First-principles data

TiCrAgS4 (space group P2/m)
functional: r²SCAN
hole mass 21° off [101]: 0.16 m₀
hole mass 16° off [10−1]: 0.77 m₀
b-axis hole effective mass: 0.81 m₀

C26H20N6O12 (space group P-1)
functional: r2SCAN+rVV10
hole effective mass along a: 12 m₀

N3H11VCl5 (space group Pnma)
functional: r2SCAN+U+rVV10
hole eff. mass (c direction): 39 m₀
hole effective mass along a: 49 m₀

Na2CsAs (space group Pmmn)
functional: r2SCAN+rVV10
hole effective mass along a: 0.49 m₀
b-axis hole effective mass: 2.5 m₀
hole eff. mass (c direction): 8.8 m₀